{"formula": "LiSrCuO₂", "sg": "C2/c, #15", "xc": "r²SCAN", "ρ_calc [g cm⁻³]": 4.68, "energy above the convex hull of competing phases [meV/atom]": 85, "cohesive energy [eV per atom]": 4.49}
{"formula": "Sr₃Lu₂O₆", "sg": "C2/m, #12", "xc": "r²SCAN", "magnetization M [μB/atom]": 0.00}
{"formula": "Li₃MnAl₂NbO₇", "sg": "Pc, #7", "xc": "r²SCAN", "magnetization M [μB/atom]": 0.00}
{"formula": "Nb₂Mn₃Be", "sg": "R3̄m, #166", "case": "(101̄4) face, no spin", "xc": "GGA-PBEsol", "surface energy [J m⁻²]": 3.29}